First-principles data

Electrons in Ge (P43212) was studied in r²SCAN with spin–orbit coupling (remark: The undoped crystal's own electrons and holes change the coefficient by 10 μV/K or more up to 10¹⁸ per cm³ at 900 K, and the second set's often at heavier doping and lower temperature too. Those values hang on the gap, and on giving electrons and holes the same relaxation time. r2SCAN usually makes a gap too narrow. HSE06 gives these bands a gap of 0.93 eV), where its Seebeck coefficient at 600 K (doping 1e+18 per cm³) equals -446 μV/K, its Seebeck coefficient at 600 K (doping 1e+19 per cm³) equals -261 μV/K, its Seebeck coefficient at 600 K (doping 1e+20 per cm³) equals -144 μV/K and its Seebeck coefficient at 600 K (doping 1e+21 per cm³) equals -99 μV/K.

Within r²SCAN+U and HSE06, rhombohedral Co2PdRhO6 (R3) is found to have a largest shear thickness coupling k2 of 1.1 %, a largest clamped film e31f of 0.52 C/m² and a largest harvesting figure of 2.4 GPa.

orthorhombic dicobalt germanide (Pnma) (calculated at 600 K) was studied in DFT (r2SCAN), where its median free path (heat carriers) equals 4.2 nm, its median speed (heat carriers) equals 2.4 km/s and its median lifetime (heat carriers) equals 1.6 ps.

Within r²SCAN+U, double perovskite Ca2CrTaO6 (calculated at 300 K) is found to have a frequency below which heat is carried in 100 nm grains (50%) of 88 cm-1 and a frequency below which heat is carried in 100 nm grains (90%) of 281 cm-1.

Within DFT (r2SCAN), Sr3MgGe2O8 (C2/c) is found to have a mean phonon frequency (Sr) of 129 cm-1, a mean phonon frequency (Mg) of 317 cm-1, a mean phonon frequency (Ge) of 306 cm-1 and a mean phonon frequency (O) of 415 cm-1.

Fe2AsP3 (Pm) was studied in DFT (r2SCAN) (remark: signs depend on the cell's orientation), where its piezoelectric stress coefficient (e31) equals -0.05 C/m², its piezoelectric stress coefficient (e32) equals -0.09 C/m², its piezoelectric stress coefficient (e33) equals -0.10 C/m² and its piezoelectric stress coefficient (e35) equals 0.00 C/m².

Within r²SCAN+rVV10, rhombohedral Bi2Ge3Te6 (R3m) (calculated at 600 K) (remark: metallic, and in good metals electrons carry most of the heat; the lattice part leaves out scattering by electrons, so may be too high) is found to have a lattice thermal conductivity (a) of 0.92 W/(m K) and a lattice thermal conductivity (b) of 0.92 W/(m K).

monoclinic KSmP2S6 (P21) was studied in DFT (r2SCAN), where its rms displacement along one axis at 298 K (K) equals 0.170 Å, its rms displacement along one axis at 298 K (Sm) equals 0.111 Å, its rms displacement along one axis at 298 K (P) equals 0.109 Å and its rms displacement along one axis at 298 K (S) equals 0.127 Å.

BaYCuS3 (Cmcm) was studied in DFT (r2SCAN), where its mean on site force constant (Ba) equals 66 N/m, its mean on site force constant (Y) equals 137 N/m, its mean on site force constant (Cu) equals 59 N/m and its mean on site force constant (S) equals 107 N/m.

Hole carriers in cubic Mg4Se3S (Pm-3m) was studied in r²SCAN with spin–orbit coupling, where its Seebeck coefficient at 300 K (doping 1e+18 per cm³) equals 566 μV/K, its Seebeck coefficient at 300 K (doping 1e+19 per cm³) equals 370 μV/K, its Seebeck coefficient at 300 K (doping 1e+20 per cm³) equals 188 μV/K and its Seebeck coefficient at 300 K (doping 1e+21 per cm³) equals 71 μV/K.

Within r²SCAN with spin–orbit coupling, hole carriers in orthorhombic Mg3Sn2O7 (Cmc21) (remark: The holes are so heavy that they may hop rather than move in bands, which the calculation assumes) is found to have a Seebeck coefficient at 600 K (doping 1e+18 per cm³) of 858 μV/K, a Seebeck coefficient at 600 K (doping 1e+19 per cm³) of 660 μV/K, a Seebeck coefficient at 600 K (doping 1e+20 per cm³) of 462 μV/K and a Seebeck coefficient at 600 K (doping 1e+21 per cm³) of 265 μV/K.

Within r²SCAN+rVV10, BaLa2MnSe5 (I4/mcm) (at 600 K) is found to have a frequency below which heat is carried in 100 nm grains (50%) of 36 cm-1 and a frequency below which heat is carried in 100 nm grains (90%) of 130 cm-1.

Within DFT (r2SCAN), ZnMnAlS4 (Imma) (at 600 K) is found to have a cubic forces at classical thermal displacements percent of harmonic of 26, a four phonon percent of heat carrying phonons scattering of 10 and a tunnelling percent of conductivity of 13.

Ba3CaF8 (I4/mmm) was studied in DFT (r2SCAN), where its strongest infrared line equals 189 cm-1, its strongest infrared line's intensity equals 1059 km/mol, its total infrared intensity equals 2828 km/mol and its highest polar longitudinal frequency equals 371 cm-1.

C8H7O9Tb (P-1) was studied in r²SCAN and r²SCAN+rVV10, where its electronic permittivity equals 2.80, its ionic permittivity equals 2.59, its refractive index equals 1.67, its birefringence equals 0.104, its reflectance below the gap equals 0.063 and its electronic polarisability equals 20.6 Å³ per formula unit.

cubic Mg3ZnTe4 (P-43m) was studied in r²SCAN+rVV10, where its mean phonon frequency (Mg) equals 231 cm-1, its mean phonon frequency (Zn) equals 130 cm-1 and its mean phonon frequency (Te) equals 99 cm-1.

trigonal Ba3Mn2WO9 (P-3m1) was studied in r²SCAN+U (remark: has imaginary modes; may be too low, without LO-TO splitting), where its highest phonon frequency equals 802 cm-1.

Within DFT (r2SCAN), monoclinic CuScAs2O7 (C2) is found to have a static dielectric constant of 13.

Within HSE06 with spin–orbit coupling, electrons in the conduction band of cubic Lu3TlC (Pm-3m) is found to have a Seebeck coefficient at 300 K (doping 1e+18 per cm³) of -59 μV/K, a Seebeck coefficient at 300 K (doping 1e+19 per cm³) of -63 μV/K, a Seebeck coefficient at 300 K (doping 1e+20 per cm³) of -68 μV/K and a Seebeck coefficient at 300 K (doping 1e+21 per cm³) of -21 μV/K.

Electrons in the conduction band of β-zinc oxalate was studied in r²SCAN with spin–orbit coupling, where its Seebeck coefficient at 600 K (doping 1e+18 per cm³) equals -816 μV/K, its Seebeck coefficient at 600 K (doping 1e+19 per cm³) equals -617 μV/K, its Seebeck coefficient at 600 K (doping 1e+20 per cm³) equals -419 μV/K and its Seebeck coefficient at 600 K (doping 1e+21 per cm³) equals -222 μV/K.

Within HSE06 with spin–orbit coupling, holes in BaSb (P-62m) is found to have a Seebeck coefficient at 900 K (doping 1e+18 per cm³) of -234 μV/K, a Seebeck coefficient at 900 K (doping 1e+19 per cm³) of 178 μV/K, a Seebeck coefficient at 900 K (doping 1e+20 per cm³) of 194 μV/K and a Seebeck coefficient at 900 K (doping 1e+21 per cm³) of 68 μV/K.

Electrons in the conduction band of trigonal CaIr2P2 (P3221) was studied in r²SCAN with spin–orbit coupling (remark: The undoped crystal's own electrons and holes change the coefficient by 10 μV/K or more up to 10¹⁸ per cm³ at 300 K, up to 10¹⁹ at 600 K and up to 10²⁰ at 900 K, and the second set's often at heavier doping and lower temperature too. Those values hang on the gap, and on giving electrons and holes the same relaxation time. r2SCAN usually makes a gap too narrow. HSE06 gives these bands a gap of 0.57 eV), where its Seebeck coefficient at 900 K (doping 1e+18 per cm³) equals -64 μV/K, its Seebeck coefficient at 900 K (doping 1e+19 per cm³) equals -83 μV/K, its Seebeck coefficient at 900 K (doping 1e+20 per cm³) equals -207 μV/K and its Seebeck coefficient at 900 K (doping 1e+21 per cm³) equals -161 μV/K.

monoclinic Ba3SnP3 (P21/c) was studied in HSE06 with spin–orbit coupling, where its undoped Seebeck coefficient (best conducting, 900 K) equals 424 μV/K, its undoped Seebeck coefficient (second, 900 K) equals 420 μV/K and its undoped Seebeck coefficient (third, 900 K) equals -388 μV/K.

Within DFT (r2SCAN), hexagonal Y3WO6(BO3) (P63) is found to have a mean on site force constant (Y) of 211 N/m, a mean on site force constant (W) of 690 N/m, a mean on site force constant (B) of 654 N/m and a mean on site force constant (O) of 260 N/m.